First-principles data

formula & symmetry & system & theory & remark & result & lab value \\
\hline
atomic Br adsorbed on Si-terminated C54-TiSi2(111) precovered with 8.8 Si per nm² & - & 1.36 nm² cell & rev-vdW-DF2 & - & net QTAIM charge on the adsorbate -0.61 e; Δφ on adsorption 0.06 eV; highest harmonic vibrational frequency of the adsorbate 191 cm-1 & - \\
the aqueous cleavage of the Si-O bond of SiF3-OSi(OH)F2 (a cluster model of SiO2) by HF with H3O⁺ & - & 3 further explicit waters, etchant at 1 mol/L, its parts already together, associative path & ωB97M-V/SMD//B3LYP-D4 & this method missed its lab check; in ωB97M-V/SMD it lies below a neighboring minimum, so is no barrier from that side & ΔG‡ for H transfer via TS3 measured from the separated reactants at 25 °C 19.7 kJ/mol; G$_{rel}$ of the 4th TS (Si–O bond-breaking step, 25 °C, separated reactants as reference) 29.8 kJ/mol & - \\
C15 ZrMo2 & Fd-3m & - & RPBE & - & cell length a 7.6501 Å & a = 7.596 Å (C15) \\
MoF$_{6}$ adsorbed on the F-precovered (9.7 nm⁻²), Si-terminated (112) surface of tetragonal MoSi$_{2}$ & - & lateral cell area: 1.24 nm² & RPBE//rev-vdW-DF2 & the same calculation in rev-vdW-DF2 missed its lab check on clean surfaces; the surface itself rearranges; the layer rearranges into a higher form than its reference, and a lower one may exist; an adsorbed state may be short-lived; a ligand has nearly left the adsorbed molecule; may include a further rebuilding of the surface & adsorption energy penalty vs. the clean surface (positive = weaker binding) 2.07 eV & - \\
Al(C$_{2}$H$_{5}$)F(a) → Al(C$_{2}$H$_{5}$)(a) + F(a) on NiAl(110)-Al/Ni & - & - & RPBE//rev-vdW-DF2 & this method puts whole depositions too far uphill & energy of reaction with all species adsorbed separately 0.66 eV & - \\
Rh(PF3)2 adsorbed on Rh(111) & - & - & RPBE//rev-vdW-DF2 & the same calculation in rev-vdW-DF2 missed its lab check & formation energy w.r.t. Rh(s) + HF(g) + PH$_{3}$(g) + H$_{2}$(g) -3.12 eV & - \\
an isolated pair of neutral Mn and Ni atoms & - & lowest electronic state found & scalar-relativistic r2SCAN & - & highest occupied molecular orbital (HOMO) energy at r = 1.2 Å -3.56 eV; highest occupied molecular orbital (HOMO) energy at r = 1.3 Å -3.95 eV; highest occupied molecular orbital (HOMO) energy at r = 1.4 Å -3.85 eV; highest occupied molecular orbital (HOMO) energy at r = 1.5 Å -3.79 eV; highest occupied molecular orbital (HOMO) energy at r = 1.6 Å -3.82 eV; highest occupied molecular orbital (HOMO) energy at r = 1.8 Å -3.83 eV & - \\
adsorbate-free Ir (111) facet & - & surface Ir atom (bonded to 9 Ir, and to C of the adsorbate; 0.1 Å above the adsorbate-free surface's top heavy atom; one of 2 alike) beside reacted GaMe3 (split into CH3Ga (on Ir) and 2 × CH3 (on Ir)), θ = 0.98 nm⁻² & r2SCAN ΔSCF on r2SCAN+rVV10 geometries & its lab check passed, but had no case like this; other products may be lower & BE(Ir 4f7/2) relative to the Fermi edge with single-line experimental calibration 60.49 eV; Ir 4f7/2 core-level shift with respect to the substrate line -0.32 eV; initial-state Ir 4f7/2 chemical shift referenced to the substrate signal -0.42 eV; Ir 4f7/2 final-state shift vs. the substrate line 0.10 eV & - \\
the reaction SiF3CH3* → SiF2CH3* + F* on Si-terminated tetragonal WSi2(112) & - & - & RPBE//rev-vdW-DF2 & the reactant is unbound in this method, so this means little & activation energy from the adsorbed reactant 1.29 eV & - \\
HfZrO4 & Pc & Al on Zr's site next to a vacancy of O, polar orthorhombic phase, Hf and Zr in alternate (001) planes, charge +1, on the O site with 2 Zr at 2.04 to 2.16 Å and 1 Hf at 2.13 Å, atom: Al with 5 O at 1.82 to 1.95 Å, part of the defect & HSE06 ΔSCF on r2SCAN geometries & such values missed their lab check, which had only other elements & Al 2p BE shift referenced to the aluminum-on-hafnium defect with charge -1 0.21 eV & - \\
the gas-phase reaction InHI2 → InI2 + H & - & - & a collision-limit estimate on CCSD(T)//PBE0-D3(BJ) & not checked against measurements & log10 of the upper-bound first-order rate constant (s⁻¹) in the high-pressure limit at 200 °C -12.8; log10 of the upper-bound first-order rate constant (s⁻¹) in the high-pressure limit at 300 °C -7.7; log10 of the upper-bound first-order rate constant (s⁻¹) in the high-pressure limit at 400 °C -4.1 & - \\
a-In–Ga–Zn–O with cation ratio In:Ga:Zn = 4:2:3 & - & In atom (bonded to 5 O; 3.05 Å from the defect) at an O vacancy holding two H (charge +2; as one H on metal and a hydroxyl; the missing O was bonded to 3 In; nearest metals In at 2.1 Å, In at 2.5 Å, Zn at 2.8 Å, In at 2.9 Å and Zn at 3.4 Å) & LAK on r2SCAN geometries & such values missed their lab check, which had only other elements; a learned potential made the glass & ¹¹⁵In nuclear quadrupole coupling constant (C_Q) 313 MHz & - \\